At the r2SCAN meta-GGA level, the (11-20) surface of Hf2Zr2N3 (R3m) (8.1 Å film) (remark: doubtful: it includes the strain energy of another functional's geometry) shows a surface energy of 2.43 J m-2.

At the DFT (PBE) level, a (10-10)-oriented Ni2CoSi6 surface (P-3m1) (slab thickness = 9.9 Å) shows a surface energy of 1.51 J m-2.

According to PET-OMAD-S (machine-learned potential), a (100)-oriented Al2NiPt surface (Pmn2_1) (slab thickness = 6.2 Å) has a surface energy of 1.72 J m-2.

At the r2SCAN meta-GGA level, a (11-20)-oriented InAgNi surface (P3m1) (slab thickness = 8.9 Å) shows a surface energy of 0.91 J m-2.

According to DFT (PBE), the (110) surface of CsCl-type CoSi (Pm-3m) (5.9 Å film) has a surface energy of 0.95 J m-2.

According to DFT (PBEsol), a (11-20)-oriented ordered Cd0.5Zn0.5S0.5Se0.5 surface (R3m) (slab thickness = 6.0 Å) has a surface energy of 0.35 J m-2.

According to DFT (PBE), a (100)-oriented NiPtGe2 surface (Pmn2_1) (slab thickness = 7.3 Å) has a surface energy of 1.22 J m-2.

According to r2SCAN meta-GGA, a (311)-oriented fcc magnesium surface (slab thickness = 8.1 Å) has a surface energy of 0.79 J m-2. Measurements on Mg (P63/mmc) find a mean surface energy of 0.79 J/m².